Relaxed structures from a DFT study of the As vacancy at the perfect screw dislocation in GaAs (F-43m)

They can include metastable forms and reference structures, such as a clean host or a free molecule. Learned potentials proposed many of the starting structures, and made any amorphous part.

The defect in the dipole's cell (As287Ga288, charge -3), relaxed in r2SCAN:
575
Lattice="21.2493 -19.6576 2.0034 20.655 19.6576 -2.0062 0 0 16.0337" pbc="T T T"
Ga 30.106 10.224 -0.962
As 13.832 9.374 -0.791
As 27.784 9.43 -0.755
Ga 13.839 6.916 -0.697
As 25.488 6.149 -0.552
Ga 16.149 10.198 -0.622
Ga 23.134 10.247 -0.565
As 16.138 12.653 -0.609
Ga 25.431 13.547 -0.594
As 18.522 6.118 -0.505
Ga 20.838 6.953 -0.481
As 20.817 9.411 -0.533
As 23.115 12.707 -0.512
Ga 18.45 13.481 -0.497
Ga 18.559 3.665 -0.35
As 18.423 15.934 -0.365
Ga 20.723 16.779 -0.314
As 20.638 19.23 -0.059
Ga 16.443 0.379 -0.038
Ga 40.678 0.392 -0.006
Ga 5.781 0.48 0.109
As 25.708 -3.662 0.386
Ga 14.124 -2.954 0.385
Ga 30.069 0.489 0.438
As 5.684 2.92 0.382
Ga 28.031 -2.805 0.461
Ga 35.949 3.605 0.453
Ga 8 3.698 0.616
As 11.853 -3.882 0.696
As 33.658 2.743 0.653
As 8.007 6.162 0.727
As 30.406 -6.93 0.813
Ga 11.807 -6.3 0.779
Ga 31.283 6.97 0.94
As 10.334 9.406 0.965
As 31.286 9.428 1.006
As 9.456 -6.973 1.125
Ga 32.716 -6.101 1.143
Ga 10.328 6.949 1.052
As 32.696 -3.633 1.187
As 28.944 6.251 1.245
Ga 12.667 10.186 1.18
As 12.734 2.787 1.329
Ga 28.973 3.823 1.322
Ga 26.627 10.257 1.293
As 15.02 6.098 1.358
As 17.323 9.38 1.403
As 24.306 9.435 1.424
As 26.618 12.726 1.362
Ga 14.978 13.453 1.395
Ga 35.02 -2.91 1.536
Ga 7.037 -2.772 1.527
Ga 15.04 3.64 1.519
As 22.008 6.142 1.535
Ga 17.34 6.924 1.47
Ga 24.329 6.972 1.46
Ga 19.639 10.214 1.467
As 19.619 12.67 1.506
Ga 21.931 13.506 1.514
As 4.737 -3.648 1.58
As 26.683 2.891 1.621
As 10.717 -0.566 1.665
As 19.732 2.846 1.695
Ga 22.045 3.683 1.686
As 21.89 15.961 1.665
As 34.923 -0.468 1.894
Ga 12.954 0.372 1.923
As 17.521 -0.451 2.035
As 24.36 -0.404 2.024
Ga 2.263 0.429 1.992
Ga 19.824 0.398 1.991
Ga 26.639 0.418 1.968
Ga 37.224 0.37 1.987
As 6.954 -0.335 2.093
As 19.995 -16.813 2.293
Ga 22.295 -15.962 2.307
As 22.204 -3.695 2.292
Ga 17.574 -2.904 2.28
Ga 24.515 -2.846 2.329
As 22.277 -13.506 2.446
As 19.92 -6.99 2.443
Ga 22.233 -6.146 2.443
As 15.271 -3.749 2.408
As 37.168 2.813 2.395
Ga 4.525 3.726 2.404
Ga 17.615 -12.748 2.5
Ga 24.588 -12.664 2.515
As 17.616 -10.286 2.549
As 24.59 -10.207 2.543
Ga 19.928 -9.447 2.494
Ga 15.277 -6.204 2.545
As 15.305 -13.582 2.609
As 26.912 -6.905 2.595
As 29.268 -3.621 2.596
Ga 10.611 -2.914 2.616
Ga 26.905 -9.356 2.67
As 9.174 3.011 2.719
Ga 12.962 -9.474 2.774
As 12.967 -7.022 2.782
Ga 29.246 -6.083 2.763
Ga 32.489 3.639 2.768
As 32.474 6.11 2.867
Ga 30.019 0.62 2.953
As 33.918 -7.028 3.145
Ga 9.073 0.606 3.066
As 11.524 6.108 3.127
Ga 30.112 10.251 3.06
Ga 8.288 -6.105 3.192
Ga 11.525 3.643 3.225
As 13.833 9.373 3.24
Ga 31.594 -2.902 3.259
As 30.142 3.026 3.3
Ga 13.846 6.918 3.323
Ga 27.793 7.004 3.301
As 27.785 9.463 3.285
As 8.312 -3.631 3.363
Ga 16.154 10.186 3.393
Ga 23.131 10.237 3.444
As 16.143 12.636 3.416
Ga 25.428 13.533 3.408
As 36.223 -3.757 3.517
As 18.513 6.11 3.503
As 25.481 6.172 3.472
Ga 20.833 6.946 3.527
As 20.812 9.404 3.474
As 23.112 12.697 3.493
Ga 18.451 13.478 3.52
Ga 3.536 -2.843 3.643
As 16.23 2.815 3.59
Ga 25.522 3.71 3.609
Ga 38.518 -2.911 3.668
As 23.21 2.877 3.719
Ga 18.549 3.653 3.662
As 18.419 15.932 3.666
Ga 20.718 16.781 3.707
As 38.468 -0.459 3.925
As 3.374 -0.402 3.982
As 20.989 -0.425 4.026
As 27.928 -0.33 3.97
Ga 16.285 0.376 3.979
Ga 23.281 0.427 4.02
Ga 33.921 0.361 4.028
Ga 40.748 0.392 3.992
As 20.63 19.23 3.991
As 13.95 -0.478 4.076
Ga 5.642 0.434 4.071
As 23.473 -16.778 4.286
Ga 18.815 -16.006 4.334
As 18.74 -3.726 4.297
Ga 21.045 -2.876 4.268
As 31.696 -0.586 4.254
Ga 18.76 -6.181 4.442
As 25.706 -3.64 4.392
Ga 14.081 -2.923 4.395
As 5.702 2.902 4.393
As 18.797 -13.546 4.481
As 25.756 -13.478 4.525
Ga 21.105 -12.702 4.46
As 21.101 -10.244 4.499
Ga 23.416 -9.4 4.531
As 16.451 -7.021 4.533
As 23.411 -6.944 4.471
Ga 28.024 -2.773 4.461
Ga 35.981 3.617 4.47
Ga 16.453 -9.478 4.572
Ga 25.729 -6.095 4.555
Ga 14.14 -12.765 4.66
Ga 28.07 -12.653 4.693
As 14.143 -10.308 4.726
As 28.073 -10.204 4.696
As 11.745 -3.657 4.684
As 33.686 2.774 4.667
Ga 7.991 3.83 4.676
As 30.41 -6.967 4.829
Ga 11.757 -6.144 4.782
As 7.983 6.25 4.75
Ga 30.401 -9.416 4.919
Ga 31.291 6.93 4.938
As 10.335 9.407 4.976
As 31.288 9.399 5.004
As 9.448 -6.94 5.147
Ga 32.769 -6.295 5.147
Ga 10.331 6.956 5.059
As 32.811 -3.887 5.184
Ga 12.665 10.18 5.223
As 28.969 6.161 5.269
Ga 26.612 10.271 5.319
As 12.725 2.737 5.37
Ga 28.995 3.691 5.396
As 15.015 6.078 5.376
As 17.324 9.372 5.419
As 24.298 9.435 5.44
As 26.6 12.729 5.382
Ga 14.973 13.436 5.416
Ga 35.077 -2.964 5.539
Ga 7.054 -2.813 5.501
Ga 15.037 3.614 5.541
As 22.001 6.144 5.548
Ga 17.336 6.915 5.483
Ga 24.318 6.973 5.484
Ga 19.641 10.209 5.477
As 19.627 12.666 5.517
Ga 21.939 13.509 5.522
As 4.742 -3.666 5.58
As 26.677 2.906 5.637
Ga 9.036 0.555 5.675
As 19.731 2.846 5.704
Ga 22.045 3.687 5.702
As 21.906 15.966 5.673
As 35.152 -0.52 5.903
As 17.523 -0.457 5.987
As 6.825 -0.391 6.024
As 24.492 -0.383 6.045
Ga 2.266 0.427 6.049
Ga 19.818 0.396 5.98
Ga 37.383 0.359 5.998
Ga 26.822 0.464 5.99
Ga 12.857 0.333 6.137
As 20.003 -16.816 6.299
Ga 22.299 -15.968 6.312
As 22.213 -3.684 6.304
Ga 17.569 -2.907 6.276
Ga 24.523 -2.831 6.345
As 15.266 -3.758 6.389
As 37.191 2.795 6.402
Ga 4.518 3.722 6.388
As 22.281 -13.511 6.453
Ga 17.621 -12.742 6.513
Ga 24.59 -12.667 6.524
Ga 19.931 -9.441 6.506
As 19.925 -6.984 6.456
Ga 15.276 -6.214 6.54
Ga 22.238 -6.139 6.454
As 15.313 -13.575 6.627
As 17.619 -10.281 6.563
As 24.584 -10.213 6.55
As 26.897 -6.932 6.595
As 29.225 -3.652 6.581
Ga 12.958 -9.484 6.747
Ga 26.903 -9.386 6.672
As 12.958 -7.026 6.728
As 9.168 2.87 6.652
Ga 29.219 -6.103 6.76
Ga 10.608 -3.012 6.831
As 31.705 -0.623 6.813
Ga 32.462 3.613 6.831
As 32.467 6.091 6.879
Ga 31.596 -3.043 7.088
As 10.698 -0.586 7.086
As 11.507 6.106 7.133
Ga 30.106 10.228 7.06
As 33.908 -7.039 7.219
Ga 8.264 -6.107 7.217
Ga 11.48 3.646 7.202
Ga 13.839 6.904 7.337
Ga 27.8 6.978 7.299
As 13.834 9.357 7.261
As 27.784 9.439 7.285
As 8.268 -3.648 7.404
As 30.165 2.839 7.358
Ga 16.153 10.183 7.408
As 16.144 12.633 7.434
Ga 25.43 13.549 7.428
As 18.519 6.12 7.516
As 25.484 6.157 7.483
Ga 20.835 6.954 7.541
As 20.815 9.412 7.487
Ga 23.131 10.249 7.457
As 23.114 12.708 7.508
Ga 18.452 13.472 7.529
As 36.203 -3.781 7.559
Ga 3.554 -2.836 7.647
As 16.252 2.818 7.608
Ga 38.492 -2.916 7.697
As 23.214 2.871 7.73
Ga 18.557 3.667 7.671
Ga 25.535 3.694 7.66
As 18.424 15.923 7.674
Ga 20.721 16.774 7.712
Ga 33.833 0.256 7.865
As 38.426 -0.473 8.015
As 3.478 -0.39 8.004
As 20.988 -0.419 8.027
Ga 16.44 0.381 7.982
Ga 23.313 0.419 8.019
Ga 40.703 0.383 8.039
As 20.643 19.223 7.986
As 14.194 -0.501 8.063
As 27.921 -0.375 8.095
Ga 5.78 0.479 8.13
As 23.463 -16.778 8.304
Ga 18.824 -16.004 8.345
As 18.731 -3.719 8.304
Ga 21.041 -2.871 8.277
As 25.696 -3.657 8.392
Ga 14.123 -2.953 8.403
Ga 30.204 0.51 8.363
As 5.683 2.92 8.402
As 18.801 -13.547 8.49
As 25.755 -13.481 8.538
Ga 21.106 -12.705 8.467
As 21.101 -10.249 8.508
Ga 23.413 -9.406 8.541
As 16.44 -7.015 8.543
As 23.405 -6.952 8.479
Ga 18.752 -6.176 8.451
Ga 28.02 -2.824 8.505
Ga 35.953 3.58 8.469
Ga 16.442 -9.476 8.583
Ga 25.72 -6.108 8.559
Ga 7.999 3.699 8.634
Ga 14.128 -12.757 8.674
Ga 28.063 -12.636 8.736
As 14.123 -10.288 8.734
As 28.066 -10.193 8.722
As 11.852 -3.881 8.714
As 33.675 2.69 8.672
As 8.006 6.164 8.746
As 30.386 -6.962 8.83
Ga 11.808 -6.298 8.797
Ga 30.399 -9.41 8.927
Ga 31.287 6.941 8.946
As 10.328 9.412 8.986
As 31.287 9.406 9.012
As 9.456 -6.97 9.143
Ga 10.326 6.954 9.072
Ga 32.699 -6.157 9.157
As 32.657 -3.714 9.219
Ga 12.653 10.214 9.214
As 12.732 2.788 9.349
As 28.972 6.165 9.272
Ga 26.625 10.263 9.323
Ga 29.047 3.708 9.41
As 15.02 6.097 9.388
As 17.324 9.379 9.433
As 24.303 9.439 9.446
As 26.617 12.73 9.385
Ga 14.961 13.471 9.417
Ga 34.983 -2.932 9.527
Ga 7.037 -2.769 9.546
Ga 15.038 3.639 9.541
Ga 17.339 6.924 9.494
Ga 24.323 6.978 9.489
Ga 19.639 10.213 9.49
As 19.621 12.667 9.531
Ga 21.931 13.506 9.535
As 4.737 -3.646 9.601
As 22.005 6.143 9.555
As 10.715 -0.565 9.681
As 19.731 2.844 9.712
As 26.718 2.865 9.653
Ga 22.044 3.683 9.71
As 21.893 15.96 9.688
Ga 12.95 0.373 9.94
As 34.796 -0.54 9.97
Ga 37.112 0.317 10.014
Ga 2.265 0.429 10.022
Ga 19.823 0.396 10.007
As 17.52 -0.453 10.05
As 24.481 -0.392 10.068
As 6.956 -0.333 10.113
Ga 26.823 0.397 10.122
As 19.987 -16.822 10.321
Ga 22.287 -15.969 10.33
As 22.214 -3.691 10.309
Ga 17.576 -2.906 10.296
As 15.271 -3.752 10.424
Ga 24.529 -2.84 10.358
As 37.126 2.778 10.432
Ga 4.524 3.729 10.424
As 22.27 -13.514 10.465
Ga 17.61 -12.757 10.52
Ga 24.579 -12.675 10.533
Ga 19.925 -9.449 10.512
As 19.922 -6.991 10.461
Ga 22.235 -6.144 10.462
As 15.302 -13.601 10.626
As 17.614 -10.293 10.568
As 24.575 -10.221 10.56
As 26.88 -6.933 10.606
Ga 15.277 -6.207 10.561
As 29.173 -3.677 10.585
Ga 10.611 -2.913 10.634
Ga 26.886 -9.374 10.685
As 9.176 3.015 10.737
Ga 12.961 -9.484 10.788
As 12.966 -7.03 10.797
Ga 29.202 -6.107 10.767
Ga 31.147 0.014 10.783
Ga 32.416 3.624 10.832
As 32.466 6.096 10.875
Ga 31.376 -2.555 11.02
Ga 9.075 0.61 11.085
As 11.523 6.117 11.146
Ga 30.112 10.238 11.069
As 33.893 -6.994 11.187
Ga 8.287 -6.104 11.211
Ga 11.526 3.65 11.244
As 30.2 2.634 11.268
Ga 13.841 6.935 11.345
Ga 27.813 6.965 11.31
As 13.827 9.396 11.263
As 27.791 9.435 11.295
As 8.313 -3.63 11.38
Ga 16.149 10.204 11.415
As 16.131 12.656 11.438
Ga 25.427 13.539 11.427
As 36.18 -3.744 11.54
As 18.513 6.108 11.522
As 25.488 6.161 11.484
Ga 20.83 6.947 11.545
As 20.813 9.404 11.493
Ga 23.129 10.24 11.463
As 23.114 12.699 11.512
Ga 18.444 13.485 11.538
As 16.229 2.811 11.606
Ga 25.538 3.696 11.627
Ga 38.477 -2.913 11.689
Ga 3.536 -2.841 11.663
As 23.216 2.87 11.731
Ga 18.546 3.652 11.677
As 18.409 15.938 11.677
Ga 20.708 16.782 11.722
As 38.405 -0.464 11.949
As 3.381 -0.4 12.006
As 20.996 -0.429 12.03
Ga 16.279 0.371 11.992
Ga 23.295 0.414 12.017
Ga 40.698 0.386 12.014
As 20.619 19.232 11.998
As 13.945 -0.481 12.091
As 28.236 -0.322 12.062
Ga 5.648 0.438 12.092
Ga 33.314 0.454 12.086
As 23.471 -16.779 12.307
As 18.742 -3.729 12.313
Ga 21.049 -2.879 12.284
Ga 18.776 -16.029 12.359
As 25.702 -3.656 12.413
Ga 14.08 -2.927 12.41
As 5.707 2.908 12.41
As 18.783 -13.563 12.502
As 25.758 -13.475 12.543
Ga 21.092 -12.714 12.479
As 21.093 -10.254 12.518
Ga 23.407 -9.408 12.549
As 16.449 -7.025 12.549
As 23.404 -6.953 12.491
Ga 18.759 -6.184 12.459
Ga 28.001 -2.733 12.475
Ga 35.934 3.629 12.509
Ga 16.447 -9.482 12.589
Ga 25.722 -6.102 12.573
Ga 14.131 -12.779 12.677
Ga 28.072 -12.642 12.71
As 14.139 -10.318 12.74
As 28.076 -10.191 12.711
As 11.744 -3.662 12.7
Ga 7.995 3.84 12.693
As 30.398 -6.928 12.833
Ga 11.756 -6.15 12.797
As 33.627 2.871 12.771
As 7.988 6.262 12.767
Ga 30.402 -9.38 12.933
Ga 31.276 6.917 12.946
As 10.335 9.436 12.989
As 31.282 9.389 13.016
Ga 32.711 -6.075 13.116
As 32.672 -3.629 13.076
Ga 10.334 6.979 13.075
As 9.449 -6.951 13.159
Ga 12.649 10.261 13.218
Ga 29.047 3.552 13.321
As 28.982 6.068 13.252
Ga 26.615 10.267 13.32
As 12.727 2.737 13.385
As 15.017 6.079 13.387
As 17.324 9.376 13.432
As 26.602 12.726 13.393
Ga 14.95 13.501 13.42
Ga 34.971 -2.861 13.514
Ga 7.057 -2.812 13.518
Ga 17.336 6.918 13.498
Ga 24.321 6.97 13.489
As 24.3 9.433 13.452
Ga 19.641 10.212 13.493
As 19.627 12.67 13.53
Ga 21.939 13.511 13.537
As 4.745 -3.663 13.598
As 26.689 2.856 13.631
Ga 15.037 3.613 13.555
As 22.002 6.142 13.559
Ga 9.041 0.558 13.692
As 19.729 2.843 13.714
Ga 22.042 3.685 13.705
As 21.906 15.968 13.684
As 34.916 -0.419 13.841
Ga 26.825 0.388 13.9
As 17.516 -0.462 13.995
As 6.832 -0.39 14.042
As 24.476 -0.398 14.044
Ga 19.808 0.393 13.977
Ga 37.212 0.363 13.972
Ga 2.258 0.431 14.062
Ga 12.859 0.332 14.153
As 19.986 -16.821 14.319
Ga 22.287 -15.971 14.329
As 22.21 -3.691 14.326
Ga 17.566 -2.911 14.289
As 15.264 -3.761 14.405
Ga 24.521 -2.84 14.358
As 37.166 2.805 14.423
Ga 4.521 3.727 14.403
As 22.278 -13.513 14.47
Ga 17.613 -12.738 14.53
Ga 24.588 -12.664 14.541
Ga 19.928 -9.442 14.523
As 19.923 -6.986 14.475
Ga 22.236 -6.144 14.472
As 15.306 -13.564 14.649
As 17.617 -10.278 14.581
As 24.587 -10.21 14.567
As 26.908 -6.919 14.614
Ga 15.273 -6.217 14.555
As 29.247 -3.616 14.588
Ga 26.907 -9.372 14.688
As 12.955 -7.031 14.743
As 9.172 2.874 14.667
Ga 12.953 -9.491 14.761
Ga 29.23 -6.061 14.776
Ga 10.609 -3.014 14.846
As 31.628 -0.388 14.894
Ga 32.404 3.673 14.866
As 32.446 6.136 14.917
Ga 31.578 -2.792 15.086
As 10.701 -0.587 15.103
As 11.509 6.112 15.144
As 33.875 -6.933 15.187
Ga 8.267 -6.112 15.23
Ga 11.483 3.65 15.216
Ga 27.804 6.967 15.26
As 8.27 -3.652 15.419
As 30.117 2.841 15.41
As 36.166 -3.705 15.532
As 16.254 2.816 15.621
Ga 25.532 3.683 15.63
Ga 38.472 -2.897 15.697
Ga 3.554 -2.834 15.661
As 23.206 2.872 15.732
Ga 33.698 0.297 15.938
As 3.479 -0.388 16.014
As 20.955 -0.425 16.027
As 38.384 -0.449 15.967
Ga 23.263 0.42 15.987
As 14.197 -0.503 16.079
As 27.819 -0.389 16.063
As 23.465 -16.774 16.316
As 18.725 -3.721 16.321
Ga 21.032 -2.875 16.289
Ga 18.805 -16.006 16.361
As 18.796 -13.547 16.504
Ga 21.103 -12.706 16.483
As 21.102 -10.249 16.524
As 23.409 -6.953 16.498
Ga 18.749 -6.177 16.467
As 25.76 -13.474 16.553
Ga 16.44 -9.472 16.599
Ga 23.415 -9.405 16.557
As 16.437 -7.013 16.56
Ga 25.727 -6.108 16.579
Ga 14.117 -12.746 16.693
As 28.076 -10.178 16.738
Ga 28.068 -12.625 16.753
As 14.121 -10.279 16.752
Ga 30.408 -9.387 16.947
